First-principles data

[r²SCAN] cobalt manganese rhodium sulfide Co8MnRh15S32 (space group R-3m): K0 = 102 GPa
[r²SCAN] Ta-V-Mn compound Ta2V3Mn (space group R-3m): volume per atom = 14.4 A^3/atom
[HSE06] zirconium vanadium oxide ZrV4O12 (space group C2): volume per atom = 15.2 A^3/atom
[r2SCAN+rVV10] ZnMg2Se2S (space group P2_1): ΔEf = -1.29 eV per atom
[r2SCAN+rVV10] Sr2CN2Cl2 (space group C2/m): ΔEf = -1.87 eV per atom
[r²SCAN] lanthanum arsenide La4As3 (space group I-43d), (332) surface plane: surface energy = 0.95 J m⁻²
[r²SCAN] BaPt2S3 (space group P41212): net spin moment = 0.00 Bohr magnetons per atom
[r2SCAN+U] copper magnesium manganese oxide Cu15Mg8MnO32 (space group C2/m): modulus of rigidity (G) = 30 GPa, Young's modulus E = 81 GPa
[r2SCAN+rVV10] PbTb5Te4 (space group I4/m), (130) surface: surface energy = 0.64 J m⁻²
[r²SCAN] strontium cobalt oxide SrCo6O11 (space group P6_3/mmc) (remark: the magnetic order is undecided): net spin moment = 0.33 Bohr magnetons per atom
[r2SCAN+rVV10] Tb-Ag-Ga compound TbAgGa2 (space group Pnma): ΔEf = -0.59 eV per atom
[r2SCAN+rVV10] LiPdBi2 (space group P-3m1): K0 = 47 GPa